| Formula | Case | Theory | Remark | Solute-induced increase in specific grain boundary resistance [fΩ m²] | Specific resistance (resistance × area) [fΩ m²] | Mean reflection coefficient for electrons [%] | Landauer conductance per unit area [×10¹⁵ S/m²] |
|---|---|---|---|---|---|---|---|
| Ni at the Σ27 (115)[1-10] symmetric tilt grain boundary of fcc Cu | substituting for Cu, 1.0 solute atoms per nm² | LAK + Landauer transport | the same calculation in r2SCAN missed its lab check on pure metals' clean boundaries; may depend on the cell's size; the solute hardly binds there; the solute's site lies off the boundary plane; may not be converged; the boundary changed form in its last relaxation | 0.011 | 0.135 | 13.2 | 0.9780 |